Calculated properties

DD-r2SCAN gives Be on Al's site next to Ca on Al's site in wurtzite AlN (P63mc) (in its lowest form at each charge) (remark: not checked against measurements) a relaxation volume in charge state 0 of 6.1 Å^3, a biaxial strain coefficient of the formation energy, (001) plane, tensile strain positive, charge state q = 0 of -104 meV/%, a dE_f/dε for uniaxial stress ∥ [100] (ε > 0 in tension, q = 0, min. over orientations) of -113 meV/% and a strain derivative of the defect formation energy for uniaxial stress along [100] (tensile strain positive), charge state 0, maximum over defect orientations of 62 meV/%.
r2SCAN+rVV10 predicts that polar orthorhombic (Pca21) HfO2 with Al on 6.25% of the cation sites and Ta on 6.25% of the cation sites ((001) film at 0% biaxial strain, one quasi-random Hf28Al2Ta2O64 cell, uniform polarization reversal with the polar and spacer layers swapping roles) has an average anion displacement relative to the cations of 0.511 Å and an effective charge per anion over the polarization reversal path of -1.95 e.
HSE06 on r2SCAN geometries gives 3C-SiC:Tl (F-43m, [Tl] = 1.5×10²¹ cm⁻³, 3.12% of Si sites) (periodic array of neutral dopants, at the undoped r2SCAN lattice, no spin-orbit coupling) (remark: not checked against measurements; its carriers are neither clearly free nor bound; the valence band edge is ill-defined) a doping-induced shift of the lowest level of the split valence band edge (minority spin) of -0.328 eV, a VBM spectral weight in the lowest of its split levels (minority spin) of 54 %, a shift due to doping of the second-lowest minority-spin level arising from the splitting of the valence band maximum (VBM) of 0.527 eV and a host VBM character of the second-lowest VBM-derived minority-spin level of 41 %.
DFT (PBEsol) predicts that Sr-Ta co-doped m-Hf0.5Zr0.5O2 (P21/c), 6.25 cat% Sr and 12.5 cat% Ta (stress-free, one quasi-random Hf13Zr13Ta4Sr2O64 cell) has a mean static k value at fixed strain of 20.8, a minimum principal value of the static relative permittivity tensor at fixed strain of 16.6, an ε2^S (static, ε1^S ≤ ε2^S ≤ ε3^S, principal values) of 21.9 and a largest principal static εr at constant strain of 23.7.
RPBE//rev-vdW-DF2 predicts that adsorbed CH3CH2NH2 on Co/Si-terminated CoSi2(110) (remark: the same calculation in rev-vdW-DF2 missed its lab check on binding energies) has an adsorption Gibbs free energy ΔG_ads(T, p) at T = 200 °C and p = 10 Pa, harmonic approximation of 0.76 eV, an adsorption Gibbs free energy ΔG_ads(T, p) at T = 300 °C and p = 10 Pa, harmonic approximation of 1.01 eV and an adsorption Gibbs free energy ΔG_ads(T, p) at T = 400 °C and p = 10 Pa, harmonic approximation of 1.27 eV.
HSE06 on r2SCAN geometries gives an O atom (bonded to 3 In and 1 Zn at 2.06 to 2.32 Å) in amorphous ternary oxide containing indium and zinc in a mole ratio of 1 to 1 (defect-free, quenched sample 7) (remark: such values missed their lab check; a learned potential made the glass) a nuclear quadrupole coupling constant C_Q of ¹⁷O of 2.74 MHz.
DFT (r2SCAN) predicts that the Ga_Al–Hf_Al center in α-alumina (in its lowest form at each charge) (remark: not checked against measurements) has a defect relaxation volume in charge state +1 at EF = E_VBM of 13.2 Å^3, a relaxation volume for q = +1, EF at the CBM of 21.2 Å^3, a linear strain dependence of the formation energy under in-plane biaxial tension on (001), defect charge +1, Fermi level pinned at the valence band edge of -287 meV/% and a ∂E_form/∂ε for [100] uniaxial loading with free lateral relaxation, tensile strain positive, charge +1, Fermi energy at the VBM of -101 meV/%.
r2SCAN ΔSCF on r2SCAN+rVV10 geometries gives an O atom (in C5H7O2; bonded to C, and to Si of the surface; one of 2 alike) of reacted acetylacetone (enol) (split into C5H7O2 (on C and Si) and H (on C)) on bare 4H-SiC(11-20) (coverage 0.93 per nm²) (remark: other products may be lower) an O 1s BE (vs. E_vac of the adsorbate-free surface, one-point calibration to experiment) of 536.77 eV.
DFT (r2SCAN) gives a Ga atom (bonded to 5 O; to 4 O without the defect; 3.86 Å from the defect) at interstitial H (charge -1; as a hydroxyl; nearest metals Ga at 2.5 Å, Zn at 2.6 Å, Zn at 2.7 Å, Ga at 2.7 Å and Ga at 3.6 Å) in amorphous ternary oxide containing gallium and zinc in a mole ratio of 1 to 1 (remark: not checked against measurements; a learned potential made the glass; metals trap two of the electrons; includes a lasting rearrangement of the glass; without the cell's charged background, about 0.2 eV higher per unit of positive charge; with the core hole its sign may differ) an initial-state Ga 1s core-level shift (CLS) from the mean Ga binding energy in the defect-free film of -0.21 eV and an initial-state gallium 1s core-electron binding energy minus that of the same atom without the defect of -0.44 eV.
BEEF-vdW on rescaled rev-vdW-DF2 geometries predicts that outward diffusion of Cl at the Ru(0001) surface (1.7 Cl atoms/nm², from its most stable site 2.15 to 4.3 Å deep to that on the surface) (remark: not checked against measurements; metastable, as a structure with a displaced host atom lies over 1 eV lower; the saddle leads to a state with a displaced host atom; not the effective barrier, as the route passes a lower minimum that would trap the atom) has a saddle-point energy relative to the initial site, ZPE not included of 0.08 eV.
r2SCAN+rVV10 predicts that an isolated slab with 6 metal-atom layers built from bulk P42/nmc HfO2 in the (101) orientation (indexed on a 3.6 × 3.6 × 5.2 Å cell, with 2 H2O taken up on each face, doped with 2 N for O and 1 O vacancy per 45 Å² cell, dopants in the second cation layer at the face with the lower vacuum level before doping) (remark: not checked against measurements; includes the doped film's leaving its phase) has a reaction energy for N doping by NH3 with H2O given off of 2.664 eV per N.
r2SCAN with a full core hole gives the mean spectrum of 8 random O atoms in amorphous In-Ga-Zn-O (In:Ga:Zn = 4:2:3) (defect-free, quenched sample 6, 1 eV broadening, energy scale calibrated to ZnO's measured peak) (remark: not checked against measurements; a learned potential made the glass) a X-ray absorption cross-section σ at O K-edge peak 1 of 2 of 0.94 Mb and a X-ray absorption cross-section σ at the 2nd of 2 O K-edge peaks of 0.70 Mb.
PBEsol on r2SCAN geometries predicts that beryllium in place of an tungsten atom in amorphous W64B20N16 (mean over sites) (remark: not checked against measurements; a learned potential made the glass) has an E_f of the substitutional defect relative to bulk Be and bulk W of 0.53 eV.
RPBE gives Cu_2 on clean NiSi(010) (space group Pnma, b shortest) (lowest form found, including any reaction with the surface) (remark: the same calculation in r2SCAN+rVV10 missed its lab check; may include a change of the surface itself; it reacts with the surface, and a lower structure may well be missing; the thin slab distorts; the surface is metastable, as it has a lower form) an energy gain per atom on clustering of isolated adatoms (positive if clustering is favourable) of -0.12 eV.
PBE0-D3(BJ)/SMD//B3LYP-D4 predicts that the aqueous cleavage of the Si-Ge bond of Si(OH)-Ge at a corner of a ten-atom cage cut from silicon and capped with H, as on a (111) face, with Si elsewhere (a cluster model of SiGe) by HF2⁻ (3 further explicit waters, etchant at 1 mol/L, associative path) (remark: this method missed its lab check; rough, as its top isn't a saddle; ωB97M-V's barriers for Ge and SiGe are far above those from measured etch rates) has an activation free energy at 25 °C (largest rise from the reactants or any earlier minimum) of 64.8 kJ/mol and a decadic logarithm of the Eyring–Polanyi rate per bond in s⁻¹ at 25 °C with etchant at 1 mol dm⁻³ of 1.4.
DFT (r2SCAN) gives magnesium at the coincidence interface of rhodium (111) with silicon-terminated 3C-SiC(111) (most stable site, one solute atom per 0.75 nm², matched at 4:3 surface cells, rotated by 30°, SiC strained by 0.7% and 0.7%) (remark: an idealized interface, with no sites tried inside the SiC) a solute-to-nearest-C distance for the Mg solute of 2.64 Å, a solute-to-nearest-Rh distance for the Mg solute of 2.65 Å, a solute-to-nearest-Si distance for the Mg solute of 2.82 Å, a Mg solute charge from Bader analysis of 1.62 e and a Voronoi volume VV of solute Mg of 14.3 Å^3.
r2SCAN+rVV10 predicts that the reaction Al-O + H2 → Al-H + H-O of one molecule with one Al-O bond in amorphous LaAlO3 (at one 1.81 Å bond picked as typical, with the attacked Al bonded to 5 O, and the leaving O to 2 Al and 1 La at angles of 114° and 125° to the bond) (remark: a learned potential made the glass; other bonds change too) has a zero-point energy correction to the pre-reaction complex energy (relative to the free gas and the empty glass) of 0.22 eV.
r2SCAN+rVV10 predicts that the reaction As-Se + NH3 → As-NH2 + H-Se of one molecule with one As-Se bond in amorphous As2Se3 (at one 2.46 Å bond picked for a low transition state, with the attacked As bonded to 3 Se, and the leaving Se to 2 As at an angle of 91° to the bond, before the molecule comes) (remark: a learned potential made the glass) has a partial charge of the attacked arsenic from Bader analysis of 0.50 e and a q_Bader(leaving Se) of -0.35 e.
r2SCAN on r2SCAN+rVV10 geometries gives the reaction Ge-Se + H2 → Ge-H + H-Se of one molecule with one Ge-Se bond in amorphous GeSe (at one 2.53 Å bond picked for a low transition state, with the attacked Ge bonded to 2 Se and 1 Ge, and the leaving Se to 2 Ge at an angle of 99° to the bond) (remark: barely checked against measurements; a learned potential made the glass; probably about 0.2 eV too low, to judge by coupled cluster on molecules; the highest of 2 saddles; a higher saddle may lie on the way) a barrier height ΔE‡ relative to the infinitely separated molecule and glass of 0.93 eV and a reaction barrier measured from the molecule's most stable state beside the bond of 0.82 eV.
HSE06-D3(BJ)//r2SCAN+rVV10 gives the reaction Sn(acnac)2* + Hacnac(g) → Sn(acnac)3* + H* (on O) (acnac = 4-iminopent-2-en-2-olate) at a top Sn atom (originally bonded to 5 O) on bare (110) surface of rutile SnO2 (1.29 nm² cell) (remark: not checked against measurements; a state may be metastable; crowded by its periodic images; sensitive to the slab's thickness) a ligand-uptake reaction energy of -1.60 eV.
CCSD(T)//ωB97X-D3(BJ) predicts that the gas-phase dissociation Ga(MeCp)Me → Ga(MeCp) + CH3 (remark: not checked against measurements) has a bond cleavage energy at 0 K of 0.28 eV.
CCSD(T)//ωB97X-D3(BJ) gives the gas-phase ion-pair formation e⁻ + Ru(MeCp)(NH2) → Ru(NH2)⁺ + MeCp⁻ + e⁻ (remark: not checked against measurements; some of this molecule's thresholds have a large triples correction) a thermodynamic threshold energy at 0 K of 10.53 eV.
r2SCAN+rVV10 gives a shorted capacitor of polar (Pca21) HfO2 (111) between Ru(0001) electrodes (6 cation planes thick, hcp Ru strained to fit the film, abrupt single-domain model, polarization counted from cubic fluorite, with 1/2 N added for each outermost cation at its top interface, polarized toward the top interface) (remark: not checked against measurements) a ratio of the out-of-plane polarization in the middle of the film to that of the bulk of 114 %.
ωB97M-V/SMD//B3LYP-D4 predicts that the aqueous-phase hydrolysis of the Hf-O linkage by H3O⁺ in the HfF3-OHf(OH)3 cluster representing HfO2 (3 further explicit waters, etchant at 1 mol/L, hydrolysis) (remark: this method missed its lab check; the change with temperature is unreliable; the metal has fewer neighbors than in many solids, so may react far more easily than its film; the metal may hold too few waters; ωB97M-V's barriers on metals are below measured ones; forms with a further bridge, which can be much lower, were left out) has an activation free energy at 80 °C (largest rise from the reactants or any earlier minimum) of 72.5 kJ/mol, a decadic logarithm of the Eyring–Polanyi rate per bond in s⁻¹ at 80 °C with etchant at 1 mol dm⁻³ of 2.1, an activation free energy at 160 °C (largest rise from the reactants or any earlier minimum) of 73.2 kJ/mol and a decadic logarithm of the Eyring–Polanyi rate per bond in s⁻¹ at 160 °C with etchant at 1 mol dm⁻³ of 4.1.
HSE06 ΔSCF on r2SCAN+rVV10 geometries gives an O atom (in ClHOSb; bonded to H and Sb; accepting an H bond from O, donating an H bond to O) of the adsorbed product of the step O-SbCl2* + H2O → O-SbCl(OH)* + HCl (earlier: SbCl3 binds at O-H and loses Cl as HCl) on α-cristobalite SiO2(101) with 4.9 single silanols per nm² (coverage 0.61 per nm²) (remark: not checked against measurements; the product may have lower forms; less sure, as electrons probably drifted into a level that the hole pulls down) an O 1s binding energy shift relative to O bonded to 2 H in gas-phase H2O of -2.02 eV.
hybrid DFT (HSE06) predicts that interstitial H near the interface of Si3N4 on the polar faces of GaN (3.7 Å into the GaN from interface 1, the Ga face, (0001), of GaN against Si3N4, bonded to 1 N at charge +1, bonded to 2 Ga at charge -1) (remark: one site in one model; the H stays a proton, with its electrons on the stack's own atoms) has a total spin magnetization in charge state 0 of 1 μ_B, a distance from the H atom to its nearest bonded neighbor, N, in the 0 charge state of 1.036 Å, a Q(H) from IAO analysis, charge state 0 of 0.21 e and a maximum on-site spin moment from Hirshfeld partitioning, on Ga, charge state 0 of 0.30 μ_B.
r2SCAN+rVV10 gives one In atom on free-standing pristine monolayer 1H-MoS2, at 6% biaxial tension (at the transition state for passing through) a structural deformation energy of the sheet of 4.26 eV.
RPBE//rev-vdW-DF2 gives cyclo[CH2CH2CHCHCH2CHCHCH]/θ-CuAl2(101), Al/Cu termination (remark: the same calculation in rev-vdW-DF2 missed its lab check) a formation energy (reference species: CH4(g), H2(g)) of 9.99 eV.
hybrid DFT (HSE06) gives the Si_Zr–Si_Zr center in monoclinic zirconia (charge +1, spin 1/2, about C1 symmetry, nucleus: O with 1 O at 2.13 Å and 3 Zr at 2.16 to 2.21 Å, with the most spin) a p-orbital spin population in the atom's PAW sphere of 0.511 electrons.
RPBE ΔSCF on r2SCAN+rVV10 geometries gives a C atom (bonded to 3 H and C; one of 3 alike) of intact adsorbed (3-aminopropyl)triethoxysilane on bare Mo(110) (coverage 0.65 per nm²) (remark: its lab check passed, but had no case like this; the hole is probably overscreened in this small cell) a binding energy of the C 1s photoemission line (zero at the Fermi level, calibrated using one measured line) of 285.67 eV.
PBEsol on r2SCAN geometries predicts that Ir on Mo's site in MoP (P-6m2) (remark: not checked against measurements) has a solution energy of Ir relative to bulk Ir and bulk Mo of 1.79 eV.
DFT (LDA) gives Ca-site co-substituted CaTiO3 perovskite (1 Bi + 1 Na, 8-f.u. cell) (lowest arrangement found, stress-free, space group Pm, pseudocubic axes a ≤ b ≤ c) (remark: the same calculation in r2SCAN+rVV10 missed its lab check; the perovskite cell's tilts and polarity may come from its cation order; the cell is polar, so this may be a frozen ferroelectric's response) an ω_soft (E ∥ a) of 96 cm^-1, a soft-mode frequency (E ∥ b) of 102 cm^-1, a polar soft-mode frequency ωSM along c of 133 cm^-1, a soft-mode fraction of the ionic dielectric constant along a of 0.16, a Δε_soft/ε_ion along b of 0.37 and a ratio of the soft-mode dielectric strength to the ionic permittivity along c of 0.32.